1. reaction Ru(chd)(CO)3* + O* → Ru(chd)(CO)2* + CO2* on Ru(0001) precovered with 5.0 O per nm², 1.59 nm² cell, chd: 1,3-cyclohexadiene: harmonic transition-state theory on optB88-vdW//rev-vdW-DF2 (remark: the same calculation in rev-vdW-DF2 missed its lab check on clean surfaces' barriers; the barrier may be too low, as DFT didn't follow the whole path; DFT didn't follow the whole path; may be too fast, as any rise to the separated fragments isn't counted) log10 k_fwd (s⁻¹ per site, unit coverages) at 200 °C -3.8, log10 k_fwd (s⁻¹ per site, unit coverages) at 300 °C -0.8, log10 k_fwd (s⁻¹ per site, unit coverages) at 400 °C 1.3
2. the reaction CH3CH(CH3)NCCH3* → CH3CH(CH3)NCCH2* + H* on Al/Ni-terminated NiAl(110): harmonic transition-state theory on optB88-vdW//rev-vdW-DF2 (remark: the same calculation in rev-vdW-DF2 missed its lab check on barriers) 200 °C forward rate constant, log10(k/s⁻¹) 0.7, 300 °C forward rate constant, log10(k/s⁻¹) 2.7, 400 °C forward rate constant, log10(k/s⁻¹) 4.0, common logarithm of the rate constant of the back reaction in s⁻¹ per site, at 300 °C and unit coverages 5.9
3. loss of one H atom from adsorbed CH3CCHCCH2 to the Al/Co-terminated CoAl(110) surface, leaving CH3CCHCCH* and H*: harmonic transition-state theory on RPBE//rev-vdW-DF2 200 °C forward rate constant, log10(k/s⁻¹) 11.4, 300 °C forward rate constant, log10(k/s⁻¹) 11.7, 400 °C forward rate constant, log10(k/s⁻¹) 12.0, common logarithm of the rate constant of the back reaction in s⁻¹ per site, at 300 °C and unit coverages 5.3
4. the reaction CHCN* → CH* + CN* on N/Ti-terminated TiN(100): harmonic transition-state theory on optB88-vdW//rev-vdW-DF2 (remark: the same calculation in rev-vdW-DF2 missed its lab check on barriers) 200 °C forward rate constant, log10(k/s⁻¹) -9.8, 300 °C forward rate constant, log10(k/s⁻¹) -5.7, 400 °C forward rate constant, log10(k/s⁻¹) -2.9, common logarithm of the rate constant of the back reaction in s⁻¹ per site, at 300 °C and unit coverages 4.0
5. the reaction Al(acac)I* → AlI* + acac* on Al/Sc-terminated Al3Sc(111), acac: acetylacetonate: harmonic transition-state theory on RPBE//rev-vdW-DF2 (remark: DFT didn't follow the whole path) 200 °C forward rate constant, log10(k/s⁻¹) 4.7, 300 °C forward rate constant, log10(k/s⁻¹) 6.4, 400 °C forward rate constant, log10(k/s⁻¹) 7.6, common logarithm of the rate constant of the back reaction in s⁻¹ per site, at 300 °C and unit coverages 3.1
6. dissociation of adsorbed CH3C(O)CHC(C)O into CH3C(O)CHCC* and O* on Si-terminated CoSi2(111): harmonic transition-state theory on rev-vdW-DF2 (remark: this method missed its lab check on barriers; the surface itself rearranges) 200 °C forward rate constant, log10(k/s⁻¹) 4.6, 300 °C forward rate constant, log10(k/s⁻¹) 6.1, 400 °C forward rate constant, log10(k/s⁻¹) 7.1, common logarithm of the rate constant of the back reaction in s⁻¹ per site, at 300 °C and unit coverages 8.1
7. NO_ads → N_ads + O_ads on NiSi(111), Ni/Si-terminated: harmonic transition-state theory on rev-vdW-DF2 (remark: this method missed its lab check on barriers) 200 °C forward rate constant, log10(k/s⁻¹) 11.7, 300 °C forward rate constant, log10(k/s⁻¹) 11.9, 400 °C forward rate constant, log10(k/s⁻¹) 12.1, common logarithm of the rate constant of the back reaction in s⁻¹ per site, at 300 °C and unit coverages -10.4
8. the reaction Rh(CH2CHCH2)2* + O* → Rh(CH2CHCH2)(CH2CHCH)* + OH* on Rh(211): harmonic transition-state theory on optB88-vdW//rev-vdW-DF2 (remark: the same calculation in rev-vdW-DF2 missed its lab check on barriers) log10 k_fwd (s⁻¹ per site, unit coverages) at 200 °C -0.4, log10 k_fwd (s⁻¹ per site, unit coverages) at 300 °C 2.1, log10 k_fwd (s⁻¹ per site, unit coverages) at 400 °C 3.8, common logarithm of the rate constant of the back reaction in s⁻¹ per site, at 300 °C and unit coverages -0.8
9. Si3H8(a) → SiH3SiH2(a) + SiH3(a) on the (110) face of CsCl-prototype RuSi terminated by both Ru and Si: harmonic transition-state theory on r2SCAN+rVV10//rev-vdW-DF2 (remark: the same calculation in rev-vdW-DF2 missed its lab check on barriers; an adsorbate has partly split; the barrier may be too low, as DFT didn't follow the whole path; it probably has a faster way to split) 200 °C forward rate constant, log10(k/s⁻¹) -0.7, 300 °C forward rate constant, log10(k/s⁻¹) 1.8, 400 °C forward rate constant, log10(k/s⁻¹) 3.6
10. dissociation step *CH3NH → *CH3 + *NH on the (111) facet of Ni: harmonic transition-state theory on rev-vdW-DF2 (remark: this method missed its lab check on barriers) 200 °C forward rate constant, log10(k/s⁻¹) 1.5, 300 °C forward rate constant, log10(k/s⁻¹) 3.6, 400 °C forward rate constant, log10(k/s⁻¹) 5.0, common logarithm of the rate constant of the back reaction in s⁻¹ per site, at 300 °C and unit coverages -1.3
11. CH2C(C)CH2_ads → CH2CCH2_ads + C_ads on Mo2N(001) (β phase, Mo/N surface termination): harmonic transition-state theory on optB88-vdW//rev-vdW-DF2 (remark: the same calculation in rev-vdW-DF2 missed its lab check on barriers) 200 °C forward rate constant, log10(k/s⁻¹) -6.1, 300 °C forward rate constant, log10(k/s⁻¹) -2.6, 400 °C forward rate constant, log10(k/s⁻¹) -0.2, common logarithm of the rate constant of the back reaction in s⁻¹ per site, at 300 °C and unit coverages -5.7
12. loss of one F atom from adsorbed RhF2 to the Al/Rh-terminated RhAl(110) surface, leaving RhF* and F*: harmonic transition-state theory on rev-vdW-DF2 (remark: this method missed its lab check on barriers; further bonds break past the saddle) 200 °C forward rate constant, log10(k/s⁻¹) 8.6, 300 °C forward rate constant, log10(k/s⁻¹) 9.5, 400 °C forward rate constant, log10(k/s⁻¹) 10.1, common logarithm of the rate constant of the back reaction in s⁻¹ per site, at 300 °C and unit coverages 9.2
13. Si(CH3)2(CHCH2)* fragmentation step giving Si(CH3)(CHCH2)* + CH3* on a θ-CuAl2(001) slab terminated by Al: harmonic transition-state theory on RPBE//rev-vdW-DF2 200 °C forward rate constant, log10(k/s⁻¹) 2.3, 300 °C forward rate constant, log10(k/s⁻¹) 4.2, 400 °C forward rate constant, log10(k/s⁻¹) 5.5, common logarithm of the rate constant of the back reaction in s⁻¹ per site, at 300 °C and unit coverages 1.8
14. reaction Ni(tmeda)Cl2* + H* → Ni(tmeda)Cl* + HCl* on Si-terminated NiSi2(111), tmeda: tetramethylethylenediamine: harmonic transition-state theory on rev-vdW-DF2 (remark: this method missed its lab check on barriers; a lower path, on which other bonds change too, may exist; only an estimate, as no saddle converged; further bonds break past the saddle) log10 k_fwd (s⁻¹ per site, unit coverages) at 200 °C 7.0, log10 k_fwd (s⁻¹ per site, unit coverages) at 300 °C 8.2, log10 k_fwd (s⁻¹ per site, unit coverages) at 400 °C 9.0, common logarithm of the rate constant of the back reaction in s⁻¹ per site, at 300 °C and unit coverages 3.5
15. splitting of adsorbed SiHCl2 into adsorbed SiHCl and one chlorine adatom on the silicon-terminated (210) face of HfSi (axis lengths b < c < a): harmonic transition-state theory on RPBE//rev-vdW-DF2 200 °C forward rate constant, log10(k/s⁻¹) 11.7, 300 °C forward rate constant, log10(k/s⁻¹) 11.9, 400 °C forward rate constant, log10(k/s⁻¹) 12.1, common logarithm of the rate constant of the back reaction in s⁻¹ per site, at 300 °C and unit coverages 7.9
16. SiICH2CHCH2* → SiCH2CHCH2* + I* step on the Si-terminated IrSi(011) slab (axes b < a < c): harmonic transition-state theory on r2SCAN+rVV10//rev-vdW-DF2 (remark: the same calculation in rev-vdW-DF2 missed its lab check on barriers) 200 °C forward rate constant, log10(k/s⁻¹) 6.9, 300 °C forward rate constant, log10(k/s⁻¹) 7.9, 400 °C forward rate constant, log10(k/s⁻¹) 8.6, common logarithm of the rate constant of the back reaction in s⁻¹ per site, at 300 °C and unit coverages 10.2
17. *AlHCl2 → *AlCl2 + *H over Ir(111): harmonic transition-state theory on optB88-vdW//rev-vdW-DF2 (remark: the same calculation in rev-vdW-DF2 missed its lab check on barriers; a bond is so stretched that an adsorbate may be little more than its pieces) 200 °C forward rate constant, log10(k/s⁻¹) 11.7, 300 °C forward rate constant, log10(k/s⁻¹) 12.0, 400 °C forward rate constant, log10(k/s⁻¹) 12.2
18. dissociation of adsorbed SiBr3CH3 into adsorbed SiBr2CH3 and adsorbed Br on the Si-terminated (021) surface of C49-TiSi2 (indexed with a < c < b): harmonic transition-state theory on rev-vdW-DF2 (remark: this method missed its lab check on barriers) 200 °C forward rate constant, log10(k/s⁻¹) 7.9, 300 °C forward rate constant, log10(k/s⁻¹) 8.7, 400 °C forward rate constant, log10(k/s⁻¹) 9.3, common logarithm of the rate constant of the back reaction in s⁻¹ per site, at 300 °C and unit coverages -2.3, log10 of the reaction probability per gas-surface collision at 300 °C -4.7
19. cyclo[CH(SiI2)CHCHCHCH]* decomposition to adsorbed cyclopentadienyl and SiI2* over Ni-terminated δ-Ni2Si(100) (indexed with b < a < c): harmonic transition-state theory on RPBE//rev-vdW-DF2 200 °C forward rate constant, log10(k/s⁻¹) 0.6, 300 °C forward rate constant, log10(k/s⁻¹) 3.0, 400 °C forward rate constant, log10(k/s⁻¹) 4.7
20. reaction Al(acac)(CH3)2* → Al(acac)(CH3)* + CH3* on Al/Ir-terminated IrAl(110), acac: acetylacetonate: harmonic transition-state theory on r2SCAN+rVV10//rev-vdW-DF2 (remark: the same calculation in rev-vdW-DF2 missed its lab check on barriers; a bond is so stretched that an adsorbate may be little more than its pieces) 200 °C forward rate constant, log10(k/s⁻¹) 11.7, 300 °C forward rate constant, log10(k/s⁻¹) 12.0, 400 °C forward rate constant, log10(k/s⁻¹) 12.2
21. reaction of adsorbed Ti(C2H5)I3 with adsorbed H to form adsorbed TiI3 and adsorbed C2H6 on the Al-terminated (110) facet of Al3Ti: harmonic transition-state theory on optB88-vdW//rev-vdW-DF2 (remark: the same calculation in rev-vdW-DF2 missed its lab check on barriers) log10 k_fwd (s⁻¹ per site, unit coverages) at 200 °C 3.7, log10 k_fwd (s⁻¹ per site, unit coverages) at 300 °C 5.5, log10 k_fwd (s⁻¹ per site, unit coverages) at 400 °C 6.8, common logarithm of the rate constant of the back reaction in s⁻¹ per site, at 300 °C and unit coverages -0.9
22. loss of one Cl atom from adsorbed SiClF2 to the surface, forming SiF2* and Cl*, on Si-terminated WSi2(112) in the tetragonal phase: harmonic transition-state theory on optB88-vdW//rev-vdW-DF2 (remark: the same calculation in rev-vdW-DF2 missed its lab check on barriers; the saddle has no imaginary mode on a rigid slab; the surface itself rearranges) 200 °C forward rate constant, log10(k/s⁻¹) 9.3, 300 °C forward rate constant, log10(k/s⁻¹) 9.8, 400 °C forward rate constant, log10(k/s⁻¹) 10.2, common logarithm of the rate constant of the back reaction in s⁻¹ per site, at 300 °C and unit coverages 8.4
23. *BCl2 → *BCl + *Cl over Co(0001): harmonic transition-state theory on RPBE//rev-vdW-DF2 (remark: the saddle has no imaginary mode on a rigid slab; the saddle is mainly another motion than the bond's breaking) 200 °C forward rate constant, log10(k/s⁻¹) 12.0, 300 °C forward rate constant, log10(k/s⁻¹) 12.1, 400 °C forward rate constant, log10(k/s⁻¹) 12.1, common logarithm of the rate constant of the back reaction in s⁻¹ per site, at 300 °C and unit coverages 3.5
24. loss of one O atom from adsorbed CH3C(O)CHC(CH2)O to the Co/Si-terminated CoSi(100) surface, leaving CH3CCHC(CH2)O* and O*: harmonic transition-state theory on rev-vdW-DF2 (remark: this method missed its lab check on barriers) 200 °C forward rate constant, log10(k/s⁻¹) -0.7, 300 °C forward rate constant, log10(k/s⁻¹) 1.7, 400 °C forward rate constant, log10(k/s⁻¹) 3.4, common logarithm of the rate constant of the back reaction in s⁻¹ per site, at 300 °C and unit coverages 2.0